an independent-particle absorption spectrum (r2SCAN, shifted to HSE06's gap) predicts that LiYSe2 (space group #8) (gap: HSE06, wavelength: 589, thickness: 500) has a calculated height of the onset of absorption above the band gap of 1.68 eV, a refractive index at 589 nm of 2.65 and a birefringence at 589 nm of 0.092.
an independent-particle absorption spectrum (r2SCAN+D4, shifted to HSE06's gap) gives NbOBr2 (space group #5) (gap: HSE06, wavelength: 473, thickness: 500) a calculated height of the onset of absorption above the band gap of 0.31 eV, an absorption coefficient at 473 nm of 0.48 per μm and a limiting solar efficiency of a film 500 nm thick of 12.0 %.
r2SCAN predicts that NaAsSe2 (space group #6) (gap: own, wavelength: 589, thickness: 500) has a calculated height of the onset of absorption above the band gap of 0.18 eV and a calculated Kane energy of the transition across the least direct gap of 1.90 eV.
an independent-particle absorption spectrum (r2SCAN, shifted to HSE06's gap) gives kesterite-type Cu2ZnGeSe4 (gap: HSE06, wavelength: 954, thickness: 500) a calculated height of the onset of absorption above the band gap of 0.07 eV, a spread of the onset of absorption between polarisations of 0.08 eV, an absorption coefficient at 954 nm of 3.51 per μm and a limiting solar efficiency of a film 500 nm thick of 30.5 %.
an independent-particle absorption spectrum (r2SCAN, shifted to HSE06's gap) gives BaBC3N3 (space group #167) (gap: HSE06, wavelength: 589, thickness: 500) a calculated height of the onset of absorption above the band gap of 0.05 eV, a spread of the onset of absorption between polarisations of 0.15 eV, an absorption coefficient at 589 nm of 0.00 per μm, a limiting solar efficiency of a film 500 nm thick of 5.4 %, a refractive index at 589 nm of 2.21 and a birefringence at 589 nm of 0.514.
an independent-particle absorption spectrum (r2SCAN+rVV10, shifted to HSE06's gap) predicts that Tl3NbTe4 (space group #217) (gap: HSE06, wavelength: 589, thickness: 500) has a calculated height of the onset of absorption above the band gap of 0.02 eV, a spread of the onset of absorption between polarisations of 0.00 eV, an absorption coefficient at 589 nm of 4.83 per μm and a limiting solar efficiency of a film 500 nm thick of 25.5 %.
an independent-particle absorption spectrum (r2SCAN+rVV10, shifted to G0W0's gap) predicts that HfGeSb2Te6 (space group #8) (gap: G0W0, wavelength: 1064, thickness: 500) has a calculated height of the onset of absorption above the band gap of 0.20 eV, an absorption coefficient at 1064 nm of 2.32 per μm, a refractive index at 1064 nm of 4.46 and a birefringence at 1064 nm of 0.570.
an independent-particle absorption spectrum (PBE, shifted to HSE06's gap) predicts that K3ICl4 (space group #164) (gap: HSE06, wavelength: 589, thickness: 500) has a calculated height of the onset of absorption above the band gap of 1.48 eV, a spread of the onset of absorption between polarisations of 0.07 eV, an absorption coefficient at 589 nm of 0.00 per μm, a limiting solar efficiency of a film 500 nm thick of 0.0 % and a Abbe number of 22.8.
an independent-particle absorption spectrum (r2SCAN+rVV10, shifted to HSE06's gap) predicts that mixed-valence perovskite CsAuCl3 has a calculated height of the onset of absorption above the band gap of 0.04 eV.
an independent-particle absorption spectrum (r2SCAN, shifted to HSE06's gap) gives MgB2O4 (space group #15) (gap: HSE06, wavelength: 157, thickness: 500) a calculated height of the onset of absorption above the band gap of 0.31 eV, a refractive index at 157 nm of 1.85 and a birefringence at 157 nm of 0.036. As measured, MgB2O4 (phase not stated) has a refractive index of 1.605 (at 589 nm, least principal value).
an independent-particle absorption spectrum (r2SCAN+rVV10, shifted to HSE06's gap) predicts that CaTeF6 (space group #1) (gap: HSE06, wavelength: 589, thickness: 500) has a calculated height of the onset of absorption above the band gap of 0.28 eV, a refractive index at 589 nm of 1.61 and a birefringence at 589 nm of 0.095.
an independent-particle absorption spectrum (PBEsol, shifted to HSE06's gap) gives AgHfF5 (space group #82) (gap: HSE06, wavelength: 589, thickness: 500) a calculated height of the onset of absorption above the band gap of 0.57 eV, a spread of the onset of absorption between polarisations of 0.80 eV, an absorption coefficient at 589 nm of 0.00 per μm, a limiting solar efficiency of a film 500 nm thick of 0.0 %, a refractive index at 589 nm of 1.49 and a birefringence at 589 nm of 0.056.